DFT results

At the rev-vdW-DF2 level, the band of the antisymmetric Mo-Cl stretch of Cl bonded to Mo (the lower in wavenumber of 2 such; one mode per cell) at the reacting site after the step Si-H* + MoCl5 → Si-MoCl4* + HCl on H-terminated Si(100)-(2×1) (one H per dimer atom) (cell covering 1.2 square nanometres) (remark: the product may have lower forms) shows a mean bond length ⟨r⟩ of the stretching bonds of 2.324 angstrom.